First-principles data

Calculations on the (10-10) face of hexagonal NbV2 (space group P6_3/mmc) (8.7 Å thick layer) with WC (remark: doubtful: it includes the strain energy of another functional's geometry) yield a surface energy σ of 2.93 J m⁻².

With r²SCAN, we obtain for the (11-20) face of rhombohedral V2Mn3CoSi2 (space group R3m) (9.9 Å thick layer) (remark: doubtful) a surface energy σ of 2.43 J m⁻².

With PET-OMat-S (machine-learned potential), we obtain for the (101) surface of V4Fe5Al (space group P4/mmm) (11.1 Å film) a surface energy σ of 2.80 J m⁻².

Calculations on the (111) face of cubic titanium trialuminide (4.6 Å thick layer) with r²SCAN yield a surface energy σ of 1.38 J m⁻².

With PET-MAD-S 1.6 (machine-learned potential), we obtain for the (100) face of monoclinic PtAg2 (space group P2/m) (20.8 Å thick layer) a surface energy σ of 1.08 J m⁻².

With N12, we obtain for the (11-20) face of rhombohedral HfZrAsP (space group R3m) (7.3 Å thick layer) a surface energy σ of 1.92 J m⁻².

Calculations on the (110) face of orthorhombic Cd2HgTe3 (space group Cmc2_1) (13.8 Å thick layer) with rev-vdW-DF2 (remark: doubtful: it includes the strain energy of another functional's geometry) yield a surface energy σ of 0.24 J m⁻².

With MACE-MPA-0 (machine-learned potential), we obtain for the (11-20) face of hexagonal Ir3Ni (space group P-6m2) (8.1 Å thick layer) a surface energy σ of 2.62 J m⁻².

With LDA+U, we obtain for the (010) face of orthorhombic Cu2O3 (dicopper trioxide) (space group Fdd2) (14.9 Å thick layer) (remark: doubtful: it includes the strain energy of another functional's geometry) a surface energy σ of 1.67 J m⁻².

Calculations on the (110) surface of Pd8AuSn2 (space group C2/m) (7.8 Å film) with SOGGA (remark: doubtful: it includes the strain energy of another functional's geometry) yield a surface energy σ of 1.75 J m⁻².

With MACE-MPA-0 (machine-learned potential), we obtain for the (101) face of tetragonal ScTi4In5 (space group P4/mmm) (11.9 Å thick layer) a surface energy σ of 1.28 J m⁻².

Calculations on the (110) face of orthorhombic Sc3GaO (space group Cmcm) (12.7 Å thick layer) with GAM (remark: doubtful: it includes the strain energy of another functional's geometry) yield a surface energy σ of 1.62 J m⁻².

Calculations on the (100) surface of Rb3O4F (space group I4/mmm) (4.0 Å film) with r²SCAN yield a surface energy σ of 0.30 J m⁻².

With HSE06, we obtain for the (10-10) face of trigonal Mo2CoNi2Si4 (space group P-3m1) (9.8 Å thick layer) (remark: doubtful: it includes the strain energy of another functional's geometry) a surface energy σ of 1.47 J m⁻².

Calculations on the (001) surface of Ti5NbAl6 (space group Immm) (5.9 Å film) with HSEsol (remark: doubtful: it includes the strain energy of another functional's geometry) yield a surface energy σ of 2.02 J m⁻².

With PBEsol, we obtain for the (11-20) surface of Au3Ag (space group P-6m2) (7.1 Å film) a surface energy σ of 1.21 J m⁻².